Task: estimate the ωB97X-D3(BJ) result for gaseous Rh(allyl)3 (name: tris(allyl)rhodium).
Answer: net atomic charge of rhodium in the Hirshfeld scheme 0.39 e, least positive Hirshfeld charge on one allyl ligand -0.14 e and most positive Hirshfeld charge on one allyl ligand -0.11 e

Task: estimate the r2SCAN+rVV10 result for a free-standing (111) film of 5 cation layers cut from cubic P-43m HfO2 (at +1.5% biaxial strain, bare, held to its symmetry) (remark: this method missed its lab check; keeps its phase only while its symmetry is held).
Answer: cation interlayer relaxation Δd_1,2 vs. bulk (counted from the P+ surface) -1.5 %, cation interlayer relaxation Δd_2,3 vs. bulk (counted from the P+ surface) 0.2 %, cation interlayer relaxation Δd_3,4 vs. bulk (counted from the P+ surface) 0.1 % and cation interlayer relaxation Δd_4,5 vs. bulk (counted from the P+ surface) -1.6 %

Task: estimate the r²SCAN result for the 30-degree Shockley partial in cubic SiC (silicon carbide) (F4̄3m) (Burgers vector 1/6⟨112⟩, line along ⟨110⟩, glide plane (111), core structure: glide set, with its core atoms paired along the line, dipole array with cores 15 Å apart) (remark: not checked against measurements).
Answer: minimum Si-C bond length at the Si core 1.84 Å, largest Si–C bond distance at the Si core 2.00 Å and length of the Si-Si bond at the Si dislocation core 2.37 Å

Q: What does optB88-vdW//rev-vdW-DF2 give for CuCl adsorbed on Al-terminated θ-CuAl2(001) precovered with 2.7 Al per nm² (1.46 nm² cell) (remark: the same calculation in rev-vdW-DF2 missed its lab check on clean surfaces; the surface itself rearranges; an adsorbed state may be short-lived)?
A: The chemisorption or physisorption energy (negative if bound) is -3.86 eV.

Q: What does HSE give for nickel at an interstitial site (Niᵢ) in GaN (gallium(III) nitride) (charge +1, spin 1/2, about Cs symmetry, nucleus: Ga with 4 N at 1.90 to 2.10 Å and 1 Ni at 2.31 Å, 2.31 Å from the atom with the most spin, mean of 2 alike) (remark: the sign means little, as η is near 1)?
A: The ⁶⁹Ga nuclear quadrupole coupling eQV_zz/h is 33.6 MHz and the η_Q is 0.93.

Q: What does transition-state theory on HSE06-D3(BJ)//r2SCAN+rVV10 give for the reaction O-H* + Hf(OiPr)4 → O-Hf(OiPr)3* + iPrOH (Hf(OiPr)4 = tetraisopropoxohafnium) on amorphous Al2O3 with 7.2 OH per nm² (2.22 nm² cell, gas at 10 Pa) (remark: r2SCAN+rVV10 missed its lab check on sticking probabilities; a higher saddle may lie on the way; an upper limit; includes a surface proton's move; no saddle was found; one patch of a glass that a learned potential made; the slab has a lower form)?
A: The log10 of the net rate per site in s⁻¹ at 150 °C, ignoring competing reactions is 4.1, the log10 of the net rate per site in s⁻¹ at 250 °C, ignoring competing reactions is 4.1, the log10 of the net rate per site in s⁻¹ at 350 °C, ignoring competing reactions is 4.0 and the log10 of the net rate per site in s⁻¹ at 450 °C, ignoring competing reactions is 4.0.

Q: What does r2SCAN+rVV10 give for Ta(NMe2)5 adsorbed on hydroxylated anatase TiO2(001), with 4.7 terminal OH per nm² (coverage 0.78 per nm², intact) (remark: the gap nearly closes, so it's sensitive to the cell and method; the real surface's reconstruction is left out; at best metastable, as a reacted form is lower in r2SCAN+rVV10)?
A: The shortest nonbonded H···Ti distance between adsorbate H and surface Ti is 3.24 Å and the maximum change in Ta–N bond length upon adsorption is 0.010 Å.

Task: estimate the optB88-vdW//rev-vdW-DF2 result for AlH₂(1,1,1,5,5,5-hexafluoro-2,4-pentanedionate) on the Cu(111) surface (hfac: hexafluoroacetylacetonate) (remark: the same calculation in rev-vdW-DF2 missed its lab check; a bond is so stretched that an adsorbate may be little more than its pieces).
Answer: chemisorption or physisorption energy (negative if bound) -1.37 eV and formation energy relative to Al(s), H₂O(g), CH₄(g), HF(g) and H₂(g) 6.94 eV